First-principles data

GGA-PBEsol predicts that Pd3Ta(001) surface (Pmmn, #59) (d_slab = 14.5 Å) has a theoretical electronic band gap of 0.00 eV.

HSE gives Hg2PdZr (P4/mmm, #123) a theoretical electronic band gap of 0.00 eV.

HSE predicts that SnPb2Li4GeS4Se4 (P2, #3) has a theoretical electronic band gap of 2.53 eV.

mBEEF gives a slab model of the (010) surface of Pt2TaSi3 (approximately 9 Å thick, indexed in the unit cell of the ordered structure) a theoretical electronic band gap of 0.00 eV.

HSE03 gives InNiRh2C (P4/mmm, #123) a theoretical electronic band gap of 0.00 eV.

HSE gives a slab model of the (010) surface of Zn6HfSc5 (~14 Å thick ({110} of the parent cubic lattice), outermost Sc replaced by Lu) a theoretical electronic band gap of 0.00 eV.

HSE predicts that the (110) surface of Ce2Si7 (Cmmm) (17.1 Å film) has a theoretical electronic band gap of 0.00 eV.

GGA-PBEsol gives the (010) surface of Cs2TiF4Cl2 (C2/m) (13.7 Å film) a theoretical electronic band gap of 3.30 eV.

r²SCAN predicts that CuGa3Os4La2C2 (I4mm, #107) has a theoretical electronic band gap of 0.00 eV.

HISS predicts that Zn2CaSrSi2(11-20) surface (P-3m1, #164) (d_slab = 10.5 Å) has a theoretical electronic band gap of 0.38 eV.

DFT-LDA predicts that TiZrHf2N4(010) surface (C2/m, #12) (d_slab = 6.3 Å) has a theoretical electronic band gap of 0.00 eV.

HSE predicts that Zn4PtY5(110) surface (P4/mmm, #123) (d_slab = 7.5 Å) has a theoretical electronic band gap of 0.00 eV.